DFT results

| Crystal | Space group | Theory | Average atomic basin volume of carbon from Bader analysis [Å^3] | Average atomic basin volume of hydrogen from Bader analysis [Å^3] | Average atomic basin volume of oxygen from Bader analysis [Å^3] | Average atomic basin volume of selenium from Bader analysis [Å^3] |
|---|---|---|---|---|---|---|
| C14H12O2Se | C2/c | r²SCAN+rVV10 | 10.6 | 6.4 | 14.2 | 19.0 |